Calculations on MnFe3Nb8O24 (space group P2) with r2SCAN+U yield a modulus of elasticity in shear of 63 GPa and an elastic modulus (E) of 167 GPa. With r2SCAN+rVV10, we obtain for CaH2P2O7 (space group C2/c, no. 15) a modulus of elasticity in shear of 28 GPa and an elastic modulus (E) of 72 GPa. With r2SCAN+rVV10, we obtain for Hf5Ge3 (space group P63/mcm, no. 193) a modulus of elasticity in shear of 85 GPa and an elastic modulus (E) of 214 GPa. Calculations on BiSc3Te2 (space group Immm, no. 71) with r2SCAN+D4 yield a modulus of elasticity in shear of 36 GPa and an elastic modulus (E) of 93 GPa. Calculations on La7Rh5 (space group C2/m, no. 12) with r²SCAN yield a modulus of elasticity in shear of 17 GPa and an elastic modulus (E) of 46 GPa. Calculations on Cu2BeSnTe4 (space group I-42m, no. 121) with r2SCAN+rVV10 yield a modulus of elasticity in shear of 27 GPa and an elastic modulus (E) of 70 GPa. Calculations on LuBeGe (space group P-6m2, no. 187) with r2SCAN+rVV10 yield a modulus of elasticity in shear of 92 GPa and an elastic modulus (E) of 212 GPa. With r²SCAN, we obtain for Ni3B (space group Pnma) a modulus of elasticity in shear of 90 GPa and an elastic modulus (E) of 241 GPa. With r²SCAN, we obtain for V2MnB2 (space group P4/mbm) a modulus of elasticity in shear of 233 GPa and an elastic modulus (E) of 553 GPa. With r²SCAN, we obtain for Zr2SnSi3 (space group Pmmn, no. 59) a modulus of elasticity in shear of 75 GPa and an elastic modulus (E) of 184 GPa. Calculations on Ho3Au3Sb4 (space group I-43d, no. 220) with r²SCAN yield a modulus of elasticity in shear of 44 GPa and an elastic modulus (E) of 113 GPa. With r2SCAN+U, we obtain for NiUO4 (space group Imma) a modulus of elasticity in shear of 63 GPa and an elastic modulus (E) of 161 GPa. With r2SCAN+rVV10, we obtain for AgZn2InS4 (space group I-42m, no. 121) a modulus of elasticity in shear of 22 GPa and an elastic modulus (E) of 61 GPa. Calculations on YSbSe3 (space group P21/m, no. 11) with r2SCAN+rVV10 yield a modulus of elasticity in shear of 16 GPa and an elastic modulus (E) of 41 GPa. Calculations on MgNi3O6 (space group P-1, no. 2) with r²SCAN yield a modulus of elasticity in shear of 71 GPa and an elastic modulus (E) of 178 GPa. Calculations on Zr3Al2N (space group P4132, no. 213) with r²SCAN yield a modulus of elasticity in shear of 92 GPa and an elastic modulus (E) of 229 GPa. With r²SCAN, we obtain for BiNiIO6 (space group P-31c, no. 163) a modulus of elasticity in shear of 63 GPa and an elastic modulus (E) of 165 GPa. Calculations on Mn6AlSi (space group P4/mmm, no. 123) with r²SCAN yield a modulus of elasticity in shear of 87 GPa and an elastic modulus (E) of 213 GPa. Calculations on NiZnAl4 (space group P4/mcc) with r²SCAN yield a modulus of elasticity in shear of 27 GPa and an elastic modulus (E) of 75 GPa. With r²SCAN, we obtain for quadruple perovskite PrCu3Mn4O12 a modulus of elasticity in shear of 114 GPa and an elastic modulus (E) of 293 GPa. With r2SCAN+rVV10, we obtain for RbTlSiS3 (space group C2/m, no. 12) a modulus of elasticity in shear of 8 GPa and an elastic modulus (E) of 22 GPa. Calculations on CuHg2AlS4 (space group I-42m) with r2SCAN+rVV10 yield a modulus of elasticity in shear of 20 GPa and an elastic modulus (E) of 54 GPa. Calculations on Sr3Mg2Sb4 (space group C2/m, no. 12) with r2SCAN+rVV10 yield a modulus of elasticity in shear of 23 GPa and an elastic modulus (E) of 58 GPa. Calculations on Pb15TiO17 (space group Pmm2, no. 25) with r²SCAN yield a modulus of elasticity in shear of 18 GPa and an elastic modulus (E) of 46 GPa.